{"formula": "BiNbO₄", "sg": "No. 2", "case": "(010) plane strained biaxially by -1%", "xc": "r2SCAN", "total energy per atom referenced to zero strain [meV atom⁻¹]": 1.945, "direction-averaged in-plane stress σ_ip (positive for tension) [GPa]": -1.948}
{"formula": "μ-Mo₆Co₇", "case": "+0.8% uniaxial strain parallel to [0001]", "xc": "EAM (force field)", "total energy per atom referenced to zero strain [meV atom⁻¹]": 0.544, "uniaxial stress (+ tensile, − compressive) [GPa]": 1.590}